First-principles data

Ac<sub>2</sub>BiO<sub>2</sub> [Cmce], temperature: 300, bands: hse06
functional: Boltzmann transport with scattering in proportion to the density of states (r2SCAN's bands fitted to HSE06's, with spin-orbit coupling)
undoped Seebeck coefficient at room temperature (scattering rate proportional to the DOS): 246 uV/K

MoHfTeSe₃ [P3̄m1], temperature: 300, bands: hse06
functional: Boltzmann transport with scattering in proportion to the density of states (r2SCAN's bands fitted to HSE06's, with spin-orbit coupling)
undoped Seebeck coefficient at room temperature (scattering rate proportional to the DOS): 156 uV/K

Ge<sub>2</sub>InRbSn<sub>3</sub> [Cmc2<sub>1</sub>], temperature: 300, bands: hse06
functional: Boltzmann transport with scattering in proportion to the density of states (r2SCAN's bands fitted to HSE06's, with spin-orbit coupling)
undoped Seebeck coefficient at room temperature (scattering rate proportional to the DOS): -165 uV/K

Cu2HgSnTe4 [I-4]
functional: Boltzmann transport with scattering in proportion to the density of states (r2SCAN's bands fitted to HSE06's, with spin-orbit coupling)
undoped Seebeck coefficient at room temperature (scattering rate proportional to the DOS): -267 uV/K
n-type Seebeck coefficient S (n = 10²⁰ cm⁻³, T = 300 K, scattering rate ∝ DOS): -19 uV/K
Seebeck coefficient α at room temperature for 10²⁰ cm⁻³ hole doping with relaxation time τ ∝ 1/DOS: 42 uV/K

AgInTe<sub>2</sub> [R3m], temperature: 300, bands: hse06
functional: Boltzmann transport with scattering in proportion to the density of states (r2SCAN's bands fitted to HSE06's, with spin-orbit coupling)
undoped Seebeck coefficient at room temperature (scattering rate proportional to the DOS): -6 uV/K

BiO<sub>2</sub>Y<sub>2</sub> [Cmce], temperature: 300, bands: hse06
functional: Boltzmann transport with scattering in proportion to the density of states (r2SCAN's bands fitted to HSE06's, with spin-orbit coupling)
undoped Seebeck coefficient at room temperature (scattering rate proportional to the DOS): 19 uV/K

HgCdTe2 [R3m], temperature: 300
functional: scattering in proportion to the density of states in r2SCAN with spin-orbit coupling
undoped Seebeck coefficient at room temperature (scattering rate proportional to the DOS): -41 uV/K

wurtzite HgTe
functional: Boltzmann transport with scattering in proportion to the density of states (r2SCAN's bands fitted to HSE06's, with spin-orbit coupling)
undoped Seebeck coefficient at room temperature (scattering rate proportional to the DOS): -88 uV/K
Seebeck coefficient α at room temperature for 10²⁰ cm⁻³ hole doping with relaxation time τ ∝ 1/DOS: 46 uV/K

ZrMoTe2S2 [P-3m1], temperature: 300, bands: hse06
functional: Boltzmann transport with scattering in proportion to the density of states (r2SCAN's bands fitted to HSE06's, with spin-orbit coupling)
undoped Seebeck coefficient at room temperature (scattering rate proportional to the DOS): -51 uV/K

Bi<sub>2</sub>OSr<sub>3</sub> [Pbam], temperature: 300, bands: hse06
functional: Boltzmann transport with scattering in proportion to the density of states (r2SCAN's bands fitted to HSE06's, with spin-orbit coupling)
undoped Seebeck coefficient at room temperature (scattering rate proportional to the DOS): 136 uV/K

SSb [P-3m1]
functional: Boltzmann transport with scattering in proportion to the density of states (r2SCAN's bands fitted to HSE06's, with spin-orbit coupling)
undoped Seebeck coefficient at room temperature (scattering rate proportional to the DOS): -159 uV/K
n-type Seebeck coefficient S (n = 10²⁰ cm⁻³, T = 300 K, scattering rate ∝ DOS): -48 uV/K
Seebeck coefficient α at room temperature for 10²⁰ cm⁻³ hole doping with relaxation time τ ∝ 1/DOS: 27 uV/K